Calculated properties

crystal & symmetry & system & functional & remark & result & observed \\
\hline
LaNiGe & P6$_{3}$/mmc & (11-20) face, 4.1 Å film & r²SCAN & - & mean distance to the nearest neighbour 2.483 Å; distance between the film's outermost nuclei 2.448 Å; shortest distance between two atoms 2.292 Å & - \\
Na$_{2}$BaSiSe$_{4}$ & I-42m & neutral Na vacancy defect (VNa), 32-atom cell, from the pure elements & PET-OMat-S (machine-learned potential) & - & defect formation energy 2.27 eV & - \\
Ca3Rh8In & Cm & neutral Ca-on-Rh antisite (site 4 of 4), 36-atom cell, from the pure elements & BEEF-vdW & doubtful: it includes the strain energy of another functional's geometry & defect formation energy 1.32 eV & - \\
MgHfAs$_{2}$ & R3m & - & r²SCAN & - & density of states within about 0.2 eV of the Fermi level 0.191 states/eV per atom; mean Fermi velocity 5.974 10⁵ m/s & - \\
ReCl$_{2}$Br$_{2}$ & Immm & - & LDA & - & calculated widest gap near the Fermi level 0.206 eV; calculated gap between filled and empty levels 0.206 eV & - \\
VZn$_{2}$CdGa$_{3}$ & C2/m & - & r²SCAN & - & density of states within about 0.4 eV of the Fermi level 0.306 states/eV per atom; shear modulus (Hill average) 56.75 GPa; Young's modulus (Hill average) 142.6 GPa; Poisson's ratio (Hill average) 0.257; longitudinal speed of sound in a polycrystal 4.913 km/s; transverse speed of sound in a polycrystal 2.811 km/s & - \\
AgIBr$_{2}$ & C2/m & - & GGA-PBEsol & - & volume 29.9 Å³/atom & - \\
Co$_{3}$Ru$_{3}$Ni$_{2}$Cu$_{6}$ & Amm2 & - & r²SCAN & doubtful: it relaxed to a cell whose proportions differ from the given one's by over 8% & volume 12.0 Å³/atom & - \\
HfWS4 & P21 & (001) surface, 11.7 Å film & GGA-PBEsol & - & surface energy 0.78 J/m2 & - \\
NbWS$_{2}$Se$_{2}$ & P3m1 & - & r2SCAN+rVV10 & - & density of states within about 0.4 eV of the Fermi level 0.365 states/eV per atom & - \\
YCu4P2 & P42/mnm & neutral Cu-on-Y antisite, 28-atom cell & r²SCAN & - & density of states within about 0.4 eV of the Fermi level 0.228 states/eV per atom & - \\
Li$_{3}$AcBi$_{2}$ & P-3m1 & (11-20) face, 9.5 Å film & HSE & - & calculated smallest direct gap 1.145 eV & - \\
ZrWTi3C5 & R3m & - & r²SCAN & - & density of states within about 0.4 eV of the Fermi level 0.243 states/eV per atom & - \\
Rb$_{3}$As$_{2}$ & C2/c & - & HSE & - & calculated band gap 0.00 eV & - \\
indium monobismuthide & P4/nmm & (100) face, 12.2 Å film & GGA-PBEsol & - & work function 4.10 eV & - \\
Ca$_{2}$Ni$_{3}$GaGe$_{4}$ & P-4m2 & neutral Ni vacancy defect (VNi) (4-fold site), 30-atom cell, from the pure elements & PET-OMat-S (machine-learned potential) & - & defect formation energy 0.65 eV & - \\
uranium diboride & P6/mmm & (10-11) face, 11.0 Å film & HISS & - & work function 3.28 eV & UB2 (P6/mmm): work function = 3.3 eV (thermionic emission) \\
AcMnOTe$_{2}$ & C2/m & neutral Ac interstitial (Ac$_{i}$), 30-atom cell & r2SCAN+rVV10 & not the ground state & density of states within about 0.4 eV of the Fermi level 0.206 states/eV per atom; spin polarisation near the Fermi level 85.33 %; net spin moment of the cell 27 μB; largest spin moment on one atom 4.155 μB & - \\
Sr$_{3}$Ti$_{2}$AlO$_{9}$ & P-3m1 & - & r2SCAN+D3(BJ) & - & density of states within about 0.4 eV of the Fermi level 0.368 states/eV per atom & - \\
Au$_{5}$SiSb & P4/mmm & neutral Au-on-Si antisite (AuSi), 28-atom cell & GGA-PBEsol & - & density of states within about 0.4 eV of the Fermi level 0.294 states/eV per atom & - \\
TiNbMo & P3m1 & (11-20) surface, 8.9 Å film & PET-OMAD-S (machine-learned potential) & - & surface energy 2.30 J/m2 & - \\
PrCoGe & P4/nmm & neutral Pr vacancy defect (VPr), 24-atom cell & GGA-PBEsol & doubtful & density of states within about 0.4 eV of the Fermi level 2.401 states/eV per atom; spin polarisation near the Fermi level 62.40 %; net spin moment of the cell 11.99 μB; largest spin moment on one atom 2.025 μB & - \\
Y3PTe2 & - & (10-10) film, about 11 Å thick (on the ordered crystal's own axes), with Se for the outermost Te & MVS & - & work function 3.34 eV & - \\
wurtzite-stannite MgCu$_{2}$SiS$_{4}$ & - & Mo on the Mg site (MoMg), 1 in 4 & AM05 & doubtful: it includes the strain energy of another functional's geometry & substitution energy 4.37 eV & - \\